We ran r2SCAN+U+rVV10 on a (010) slab of PdV2O6 in P-1 and found that its specific surface energy is 0.94 J/m².
We ran r²SCAN on a (10-11) slab of 1H-CaAlSi and found that its specific surface energy is 0.82 J/m².
We ran r²SCAN on Fe2Co3Al in P4/nmm and found that its shear modulus G is 123 GPa and its E-modulus is 307 GPa.
When β1-Cu3Al in Fm-3m is calculated with r²SCAN, the mass per unit volume is 7.48 g cm⁻³, the decomposition energy ΔE_d (compound minus competing phases) is 17 meV atom⁻¹, the atomisation energy per atom is 4.00 eV/atom and the DOS at the Fermi level is 0.26 per eV per atom.
We ran r2SCAN+rVV10 on CaSc2HfTe6 in C2/m and found that its heat of formation is -1.36 eV/atom.
We ran r2SCAN+rVV10 on LiAl2O2N in Cmc21 and found that its heat of formation is -2.54 eV/atom.
When Nb10S16F3 in R3m is calculated with r2SCAN+rVV10, the mass per unit volume is 4.51 g cm⁻³, the atomisation energy per atom is 5.66 eV/atom and the DOS at the Fermi level is 0.199 per eV per atom.
When Ni3CdInS2 in R-3m is calculated with r2SCANh, the calculated bandgap energy is 0.00 eV.
We ran r2SCAN+rVV10 on the (001) surface of Na2Ba9Sn3O4 in Cmmm and found that its specific surface energy is 0.66 J/m².
When Cs2Hf9N12 in C2/m is calculated with r²SCAN, the net magnetization is 0.00 μB/atom.
When a (100) slab of gamma′-Fe3PtN is calculated with r²SCAN, the specific surface energy is 1.78 J/m².
We ran r2SCAN, quasi-harmonic to first order on Pb2Y2O7 in Fd-3m and found that its mean linear thermal expansion coefficient at 300 K from r2SCAN is 9.6 ×10⁻⁶ K⁻¹, its r²SCAN mean coefficient of linear thermal expansion (CLTE) between 300 and 1000 K is 10.8 ×10⁻⁶ K⁻¹, its r2SCAN Grüneisen parameter γ at 300 K is 1.81 and its (∂P/∂T)_V at 300 K (r2SCAN) is 4.44 MPa/K.
In the lab, YScO3 (amorphous) shows a band gap of 6.0 eV (film). When YScO3 in Ibca is calculated with HSE06, the calculated min. direct gap is 5.64 eV and the calculated band gap with SOC is 5.61 eV.
When CsCuMgTe2 in Cmme is calculated with r²SCAN, the mass per unit volume is 4.93 g cm⁻³, the decomposition energy ΔE_d (compound minus competing phases) is 27 meV atom⁻¹ and the atomisation energy per atom is 3.06 eV/atom.
When CuMgBeAlS4 in Pc is calculated with r²SCAN, the ion-clamped dielectric constant (r²SCAN) is 5.08.
When (VO)2(SeO3)3 in P2_1/c is calculated with r²SCAN, the mass per unit volume is 3.86 g cm⁻³, the decomposition energy ΔE_d (compound minus competing phases) is 0 meV atom⁻¹ and the atomisation energy per atom is 4.50 eV/atom.
When Y5HfAl3Si6 in Imm2 is calculated with r²SCAN, the mean E_vac for a set of vacancies is 2.13 eV.
When Sr2CuPaO6 in P2_1/c is calculated with r²SCAN, the mass per unit volume is 6.88 g cm⁻³, the decomposition energy ΔE_d (compound minus competing phases) is 73 meV atom⁻¹ and the atomisation energy per atom is 5.86 eV/atom.
We ran r²SCAN on a neutral N monovacancy (VN) in SiN in P6_3/mmc (at the N-rich extreme) and found that its formation energy E_f is 4.70 eV.
When β-TeO3 is calculated with r²SCAN, the calculated min. direct gap is 1.98 eV.
We ran r²SCAN on Ti5N6 in C2/m and found that its shear modulus G is 185 GPa and its E-modulus is 446 GPa.
When Ba2(AsO4)Cl in Pbcm is calculated with r²SCAN, the net magnetization is 0.00 μB/atom.
When Cs2AgScF6 in Fm-3m is calculated with r2SCAN+rVV10, the heat of formation is -3.27 eV/atom.
When V4AlC3 MAX phase is calculated with r²SCAN, the shear modulus G is 178 GPa and the E-modulus is 425 GPa.